Simulation summary

OFR2 predicts that tetragonal Mo2O8PbSr [I-4] (-1.6% uniaxial strain parallel to [001]) has a strain energy per atom of 0.966 meV per atom and a tension-positive uniaxial stress of -1.216 GPa.
PET-MAD-S 1.6 (machine-learned potential) gives Hf3ZrO8 [Amm2] (+1% biaxial strain in the (001) plane) a strain energy per atom of 4.096 meV per atom and a mean in-plane stress (negative in compression) of 5.802 GPa.
Stillinger-Weber (force field) gives 6H-ZnS [P63mc] (-3% uniaxial strain along [11-20]) a strain energy per atom of 4.879 meV per atom and a tension-positive uniaxial stress of -3.093 GPa.
optB88-vdW gives Tl2Ni3Se4 [Fmmm] (+1.2% shear strain between [010] and [100]) a strain energy per atom of 0.172 meV per atom and a stress in shear of 0.194 GPa.
SevenNet-0 (machine-learned potential) predicts that pyrite-type lead dioxide [Pa-3] (+1% uniaxial strain parallel to [111]) has a strain energy per atom of 0.582 meV per atom and a tension-positive uniaxial stress of 1.383 GPa.
SevenNet-0 (machine-learned potential) gives cubic triiron silicide [Fm-3m] (-4.5% axial strain along [111] at fixed cross-section) a strain energy per atom of 27.97 meV per atom and a tension-positive uniaxial stress of -19.93 GPa.
r2SCAN+rVV10 predicts that trigonal PtS6SnTi [P3m1] (-0.8% isotropic strain within the (0001) plane) has a strain energy per atom of 1.688 meV per atom and a mean in-plane stress (negative in compression) of -1.559 GPa.
r2SCAN+rVV10 predicts that B2 AlIr [Pm-3m] (+1.5% isotropic strain within the (111) plane) has a strain energy per atom of 9.117 meV per atom and a mean in-plane stress (negative in compression) of 7.122 GPa.